DFT results

orthorhombic HfZr₃CN₃ in Pmmm, orthorhombic; r2SCAN+SOC; mean density of states in a window of roughly ±0.4 eV centred on E_F: 0.281 states/eV per atom